Calculations on an O atom (bonded to 1 In and 2 Ga; 2.80 Å from the defect) at an O vacancy (charge +2; the missing O was bonded to 2 In and 1 Ga; nearest metals Ga at 2.1 Å, In at 2.5 Å, In at 2.5 Å, Ga at 2.6 Å and Ga at 3.3 Å) in amorphous InGaZnO4 with r²SCAN (remark: not checked against measurements; a learned potential made the glass; without the cell's charged background, about 0.2 eV higher per unit of positive charge; with the core hole its sign may differ) yield an O 1s XPS binding energy shift (initial-state approximation) referenced to the mean of all O sites in the defect-free film of 0.62 eV and an O 1s BE shift (initial state only, same atom, defective minus pristine) of 0.38 eV.